Simulation summary

hexagonal palladium silicide, O_i defect by r²SCAN (remark: with the framework broken) → interstitial oxygen binding energy 0.83 eV
nickel digermanide (NiGe2) (space group Cmce), O_i defect by r²SCAN → interstitial oxygen binding energy 1.17 eV, volume change on inserting one O atom 9.6 Å³, ΔM_tot of the cell on adding one O atom 0.00 μ_B
Zr3GaO (space group Cmcm), O_i defect by r²SCAN → interstitial oxygen binding energy 4.41 eV, volume change on inserting one O atom 7.2 Å³, ΔM_tot of the cell on adding one O atom 0.00 μ_B
Zr5Ga2C3 (space group R-3m), O_i defect by r²SCAN (remark: with the framework broken) → interstitial oxygen binding energy 3.82 eV
beta-gallium(III) selenide, O_i defect by r²SCAN → interstitial oxygen binding energy 0.63 eV, volume change on inserting one O atom 11.7 Å³, ΔM_tot of the cell on adding one O atom 0.00 μ_B
Pd9Si2 (space group Pnma), O_i defect by r²SCAN → interstitial oxygen binding energy 0.10 eV, volume change on inserting one O atom 14.5 Å³, ΔM_tot of the cell on adding one O atom 0.00 μ_B
Ti7SiN8 (space group Fm-3m), O_i defect by r²SCAN (remark: with the framework broken) → interstitial oxygen binding energy 0.54 eV
ordered TiGe0.25Si0.75 (space group P21/m), O_i defect by r²SCAN → interstitial oxygen binding energy 1.66 eV, volume change on inserting one O atom 9.9 Å³, ΔM_tot of the cell on adding one O atom 0.00 μ_B